Simulation summary

| Compound | Functional | Remark | Reaction energy of formation from gaseous CH<sub>4</sub> and gaseous H<sub>2</sub> [eV] |
|---|---|---|---|
| cyclo[C(CH3)CH2CH2CH2CH2] adsorbed on Ru(0001) | rev-vdW-DF2 | this method missed its lab check | 3.86 |